Calculated properties

## NbZrN2 (C2/m, monoclinic)
PET-OMat-S (machine-learned potential) results
remark: without LO-TO splitting
highest phonon wavenumber at q = 0 (without LO–TO splitting): 525 cm-1

## C18H4Cl4As4S4 (P-1, triclinic)
r2SCAN+D3(BJ) results
remark: without LO-TO splitting
highest phonon wavenumber at q = 0 (without LO–TO splitting): 3183 cm-1